| Crystal | Functional | Remark | Log10 of the reaction probability per collision (100 °C, high-pressure limit) | Log10 of the reaction probability per collision (200 °C, high-pressure limit) | Log10 of the reaction probability per collision (300 °C, high-pressure limit) | Log10 of the reaction probability per collision (400 °C, high-pressure limit) |
|---|---|---|---|---|---|---|
| gas-phase formation of GeH3OOH and H2 from GeH4 and H2O2 by protonolysis | transition-state theory with Eckart tunneling on ωB97M-V//ωB97X-D3(BJ) | this method missed its lab check on rates | -27.7 | -22.7 | -19.3 | -16.9 |